DFT results

| compound | space group | case | method | result |
|---|---|---|---|---|
| monoclinic Sb2RuAlO6 | C2/m, monoclinic | at 6 gigapascals | DFT-PBEsol | first-shell Al bond distance (max.) 1.937 Å; dilatation ΔV/V -3.783 % |
| orthorhombic AlH3 | Pnnm, orthorhombic | - | DFT-PBEsol | first-shell Al bond distance (max.) 1.766 Å |
| orthorhombic AlB2N3 | Cmc21, orthorhombic | at 4 gigapascals | DFT-r2SCAN | first-shell Al bond distance (max.) 1.851 Å; dilatation ΔV/V -1.323 % |
| orthorhombic Sb2TiAlO6 | Pmm2, orthorhombic | at 7.5 gigapascals | DFT-PBEsol | first-shell Al bond distance (max.) 1.893 Å; dilatation ΔV/V -7.286 % |